Simulation summary

rev-vdW-DF2//r2SCAN+rVV10 run on Cl adsorbed on clean Ge(100)-p(2×2) with tilted dimers, 3.1 atoms/nm², 1.28 nm² cell (remark: r2SCAN+rVV10 missed its lab check on level shifts) finished: vacuum potential energy step change from the unmodified surface, relative to the deep-slab potential = 0.90 eV
PBE0-D3(BJ) on r2SCAN+rVV10 geometries run on amorphous fluorinated silicon oxide (SiOF) with 7 at.% fluorine (simulation cell Si36F8O68), reaction Si-F + HBr → Si-Br + HF of one molecule with one Si-F bond, at one 1.58 Å bond picked for a low product, with the attacked Si bonded to 1 F and 3 O, and the leaving F to 1 Si (remark: barely checked against measurements; the glass is a bond-switching model; probably about 0.2 eV too low, to judge by coupled cluster on molecules) finished: ΔE‡ (relative to the separated gas molecule and glass) = 1.56 eV, activation barrier ΔE‡ referenced to the molecule's most stable precursor state at the bond = 2.00 eV
HSE06 on r2SCAN geometries run on amorphous mixed oxide of indium, gallium and zinc in the atomic proportions 2:1:1, Zn atom (neighbours O at 1.97, 2.01, 2.03 and 2.18 Å; nearest metal Ga at 2.98 Å; 2.59 Å from the defect) at interstitial H (charge 0; as H on metal; nearest metals Ga at 1.9 Å, Zn at 2.6 Å, Ga at 2.7 Å, Ga at 2.8 Å and In at 2.9 Å) (remark: a learned potential made the glass; this form is never the stable one in HSE06) finished: s contribution to the local spin moment in the PAW sphere = -0.002 electrons, p component of the local spin magnetization in the PAW sphere = -0.003 electrons, d spin density integrated over the atom's PAW sphere = 0.001 electrons
optB88-vdW//r2SCAN+rVV10 run on methylated amorphous SiO2 (a model of SiOCH), with 2.8 Si-CH3 and 1.4 OH per nm², reaction O-H* + Mo(NtBu)2(NMe2)2 → O-Mo(NtBu)(NHtBu)(NMe2)2* (Mo(NtBu)2(NMe2)2 = bis(tert-butylimido)bis(dimethylamido)molybdenum), 1.45 nm² cell (remark: not checked against measurements; one patch of a glass that a learned potential made; the slab may have a lower form) finished: reaction energy to the adsorbed products, relative to the separated reactants = -1.56 eV
r²SCAN run on amorphous In-Ga-Zn oxide (In:Ga:Zn = 4:2:3), O atom (neighbours Ga at 1.93 Å (which has 5 O), Zn at 1.93 Å (4 O), In at 2.13 Å (5 O); 3.11 Å from the defect) at an O vacancy holding two H (charge 0; as two H on metals; the missing O was bonded to 4 In; nearest metals In at 2.1 Å, In at 2.2 Å, In at 2.6 Å, In at 2.6 Å and In at 3.3 Å) (remark: such values missed their lab check; a learned potential made the glass) finished: ¹⁷O NMR quadrupolar coupling parameter C_Q = 4.91 MHz, EFG tensor asymmetry = 0.21
RPBE ΔSCF on r2SCAN+rVV10 geometries run on bare (111)-oriented rhodium surface, C atom (in C2H6NSi; bonded to 3 H and N; one of 2 alike) of reacted SiH3(NMe2) (split into C2H6NSi (on Rh) and 3 × H (on Rh)), coverage 1.01 per nm² (remark: not checked against measurements; other products may be lower; the hole is probably overscreened in this small cell; a charge-transfer final state, so the main line may lie higher) finished: core-level C 1s binding-energy shift (relative to C bonded to 3 H and N in gaseous SiH3(NMe2), after adding the adsorbate-free surface's work function) = -0.65 eV
CCSD(T)//ωB97X-D3(BJ) run on gaseous InCl2(OSiH3), name: dichloro(siloxo)indium (remark: not checked against measurements) finished: ionization energy without geometry relaxation = 11.27 eV, vertical EA = 1.07 eV, adiabatic electron affinity = 2.38 eV, anion vertical detachment energy = 3.52 eV
r²SCAN run on low-density amorphous structure of InGaZnO4 at 5.53 grams per cubic centimetre, O atom (bonded to 2 In and 2 Ga; 3.20 Å from the defect) at an O vacancy holding two H (charge +2; as one H on metal and a hydroxyl; the missing O was bonded to 2 In and 1 Zn; nearest metals In at 2.1 Å, In at 2.1 Å, Zn at 2.6 Å, Zn at 3.6 Å and Zn at 3.6 Å) (remark: not checked against measurements; a learned potential made the glass; without the cell's charged background, about 0.2 eV higher per unit of positive charge; with the core hole its sign may differ) finished: initial-state ΔBE(O 1s) vs. the O mean in the defect-free film = 0.65 eV, initial-state chemical shift of the O 1s XPS binding energy from the same atom's defect-free value = 0.05 eV
HSE06 + one-dimensional multiphonon theory run on monoclinic ZrO2 in P21/c, S on O's site, on the O site with 3 Zr neighbours at a mean 2.09 Å, net spin 0 μB at charge +4 and 1 μB at charge +3 (remark: it has rearranged away from the named sites; one charge is never the lowest (negative U); one vibration describes it poorly; other routes probably dominate; depends on where the coupling is taken; such values missed their lab check badly, and real capture can be far faster) finished: direct MPE electron capture cross section at 300 K (initial charge +4) = 1.8e-17 cm², direct MPE electron capture cross section at 150 K (initial charge +4) = 2.3e-17 cm², direct MPE electron capture cross section at 450 K (initial charge +4) = 2.9e-17 cm², electron capture coefficient C_n at 300 K by direct multiphonon capture, initial charge state +4 = 1.2e-10 cm³/s, thermal activation energy of σ_n near 300 K, electron capture at q = +4 = 0.01 eV
PBE0-D3(BJ)/SMD//B3LYP-D4 with no outer waters and a literature proton hydration energy run on the aqueous half-reaction [VOF2(HF)(H2O)2]⁺ + e⁻ ⇌ [VF3(OH)(H2O)2] (remark: the same calculation in ωB97M-V/SMD missed its lab check; the method's mean absolute error on like measurements is 0.38 V) finished: standard reduction potential on the SHE scale = 1.90 V
r²SCAN run on a-Ga-Zn-O (cation ratio Ga:Zn = 5:1), Ga atom (bonded to 4 O; 3.79 Å from the defect) at interstitial H (charge -1; as H on metal; nearest metals Ga at 1.7 Å, Ga at 2.0 Å, Ga at 2.5 Å, Zn at 2.9 Å and Ga at 3.1 Å) (remark: such values missed their lab check; a learned potential made the glass; usually not the lowest form at this charge) finished: NQCC C_Q for Ga-71 = 14.0 MHz, EFG tensor asymmetry = 0.46
LAK on r2SCAN geometries run on amorphous In-Ga-Zn oxide (In:Ga:Zn = 3:1:2), In atom (bonded to 7 O at 2.14 to 2.43 Å), defect-free, quenched sample 6 (remark: such values missed their lab check, which had only other elements; a learned potential made the glass) finished: ¹¹⁵In C_Q = -121 MHz
ωB97M-V/SMD//B3LYP-D4 run on intermediate in the aqueous cleavage of the Si-Si bond of Si(BH3⁻)(SiH3)(OH)-SiH3 (a cluster model of silicon with boron) by HF2⁻, 3 further explicit waters, etchant at 1 mol/L, direct path with no adduct; at this point: with the bond broken and a new group on the center (remark: continuum solvation is poor at so high a charge) finished: intrinsic atomic orbital (IAO) charge on the Si center = 1.22 e, IAO partial charge of the leaving silicon atom = -0.26 e, bond order (Wiberg) of the new Si–F linkage = 0.57
r²SCAN run on amorphous mixed oxide of indium, gallium and zinc in the atomic proportions 2:1:2, O atom (bonded to 2 In, 1 Ga and 1 Zn; 3.97 Å from the defect) at interstitial H (charge -1; as H on metal; nearest metals Ga at 1.7 Å, Ga at 1.8 Å, In at 2.7 Å, Zn at 3.0 Å and Ga at 3.3 Å) (remark: such values missed their lab check; a learned potential made the glass; usually not the lowest form at this charge) finished: ¹⁷O NMR quadrupolar coupling parameter C_Q = -2.12 MHz, EFG tensor asymmetry = 0.45
RPBE//rev-vdW-DF2 run on decomposition of chemisorbed or physisorbed AlClI2 to surface-bound AlClI and I on Al/Ir-terminated IrAl(110) (remark: this method puts whole depositions too far uphill) finished: reaction energy relative to isolated adsorbed species, without coadsorbate interactions = -0.04 eV
r²SCAN run on orthorhombic Y3AlC3 in Pmma, No. 51, r2SCAN structure, axes b < a < c (remark: without dispersion, so weakly bound layers or chains may lie too far apart) finished: ballistic conductance per unit area across the (111) plane = 0.349 ×10¹⁵ S/m²